DFT results

Formula, Symmetry, Case, Theory, Remark, Result
polar tetragonal (P4mm) PbZr0.5Ti0.5O3(001) slab between the (001) faces of two short-circuited gold electrodes, -, "16 cation planes thick, ending in (Zr,Ti)O2 below and PbO above, ordered alloy, fcc Au strained to fit the film, abrupt single-domain model, polarized away from the top interface", r²SCAN+rVV10, not checked against measurements; sensitive to the k-mesh, internal electric field along the film normal (positive along the polarization) -5.2 MV/cm
baddeleyite-type HfO2, -, "Ba_Hf-Nb_Hf pair, charge -2, spin 1/2, about C1 symmetry, nucleus: Nb with 7 O at 1.92 to 2.38 Å, part of the defect and with the most spin", DD-PBE0 on HSE06 geometries, "transition-metal guests' couplings missed their lab check; the orbital term is left out, and may be large", anisotropic hyperfine constant b of ⁹³Nb (A∥ = a + 2b) -101 MHz
the reaction Hf(CH2)(CH3)Cp2* → Hf(CH3)Cp2* + CH2* on Hf/N-terminated HfN(100), -, -, rev-vdW-DF2, this method missed its lab check, "ETS − EIS, with the adsorbed reactant as initial state 1.19 eV"
beta-Ga2O3, C2/m, "Be on Ga's site next to Li on Ga's site, charge -2, spin 1/2, on the Ga site with 4 O at a mean 1.84 Å and the Ga site with 6 O at a mean 2.00 Å, about C1 symmetry, nucleus: O with 1 Be at 1.69 Å, 1 Ga at 1.88 Å and 1 Li at 2.26 Å, with the most spin", HSE06, -, Np↑ − Np↓ in the atom's PAW sphere 0.698 electrons
Ge-Ge + H complex at a regular bond near the nitrided GeO2/Ge(001) interface, -, 1.1 Å from interface 2 on the Ge side, r2SCAN, one site in one model; the passivant doesn't stay bonded at the defect; not checked against measurements, "binding energy referenced to a single H atom in vacuum (p-type limit with EF at the Ge VBM, positive for exothermic binding) 2.36 eV; dissociation energy to release a free H atom with the Fermi level at midgap of Ge (positive if bound) 2.22 eV"
zinc-blende GeSi, F-43m, "Co on Ge's site, ordered model, neutral, 1 unpaired electron, 1e20 defects/cm³, 300 K, relaxation-time approximation", HSE06 (partly with r²SCAN force constants) + T-matrix and Boltzmann transport, "the same calculation in r2SCAN missed its lab check; leaves out scattering by the defect's spin or reorientation; rough, as its electronic state depends on the k-points; the real, disordered material conducts heat much less well", frequency at which the cumulative κL reaches 50% of its total 2.7 THz; phonon mean free path at 50% cumulative thermal conductivity 81 nm
a-GaZnO (Ga:Zn = 1:2), -, "Zn atom (bonded to 4 O at 2.00 to 2.05 Å), no defects, quench #7", r2SCAN, such values missed their lab check; a learned potential made the glass, nuclear quadrupole coupling constant C_Q of ⁶⁷Zn -18.5 MHz; EFG asymmetry parameter η 0.14
the reaction CH3CH2I* → C2H5* + I* on Ir(111) precovered with 4.8 I per nm², -, 1.03 nm² cell, harmonic transition-state theory on r²SCAN+rVV10//rev-vdW-DF2, the same calculation in rev-vdW-DF2 missed its lab check on clean surfaces' barriers; any barrier to entering the layer is left out; further bonds break past the saddle, decadic logarithm of the reactive sticking coefficient at 300 °C in the absence of blocking by the layer -0.2
amorphous Ga-Zn oxide (Ga:Zn = 1:1), -, "O atom (bonded to 2 Ga and 1 Zn; 3.32 Å from the defect) at an O vacancy holding two H (charge 0; as two H on metals; the missing O was bonded to 1 Ga and 2 Zn; nearest metals Ga at 1.8 Å, Zn at 2.0 Å, Zn at 2.1 Å, Zn at 2.8 Å and Zn at 3.7 Å)", r2SCAN, such values missed their lab check; a learned potential made the glass, oxygen-17 quadrupolar coupling C_Q -4.43 MHz; EFG asymmetry parameter η 0.75
reaction Al(CH3)2Cl* → Al(CH3)Cl* + CH3* on Al-terminated Al3Ta(110) precovered with 3.6 N(CH3)2 per nm², -, lateral cell area: 1.4 nm², rev-vdW-DF2, "this method missed its lab check on clean surfaces' barriers; the layer rearranges into a higher form than its reference, and a lower one may exist; the clean surface was searched harder than the layer; the clean surface's value is doubtful", "ΔΔE_TS (covered − clean, each vs. gas phase) 1.00 eV"
the reaction MoO2(acac)2* → MoO2(acac)* + acac* on Mo(110) precovered with 14.3 Al per nm², -, "1.75 nm² cell, acac: acetylacetonate", r²SCAN+rVV10//rev-vdW-DF2, "the same calculation in rev-vdW-DF2 missed its lab check on clean surfaces' barriers; the barrier may be too high, as the path starts above the reactants' lowest state; a lower path, on which other bonds change too, may exist; only an estimate, as no saddle converged; further bonds break past the saddle", "ETS − EIS, with the adsorbed reactant as initial state 1.84 eV; transition-state energy referenced to the vapour-phase reactant -4.16 eV; ΔΔE_TS (covered − clean, each vs. gas phase) 2.41 eV"
single Ti atom on unsupported 1H-phase MoTe2 monolayer with one substitutional O at an upper-face Te site, -, -, rev-vdW-DF2 on r²SCAN+rVV10 geometries, "the same calculation in r2SCAN+rVV10 missed its lab check; at its deepest site the atom has taken the place of one Mo, which it pushed off", "binding energy at the most stable site, relative to the free atom (positive = bound) 5.50 eV; energy of the lowest-energy site referenced to the adatom on the pristine sheet -3.54 eV"